Simulation summary

With DD-RSH-CAM, we obtain for iron at the hafnium position in ordered Hf0.5Zr0.5O2 [P-1] (atomically ordered alloy) (remark: this method missed its lab check on levels) a zero phonon line (hole capture at charge -2) of 4.46 eV, a relaxation energy (hole capture at charge -2) of 1.07 eV, a mean phonon energy (hole capture at charge -2) of 73 meV, a lower bound on the Huang Rhys factor (hole capture at charge -2) of 14.6, a classical barrier to nonradiative capture (hole capture at charge -2) of 2.70 eV and an emission peak if radiative (hole capture at charge -2) of 3.39 eV.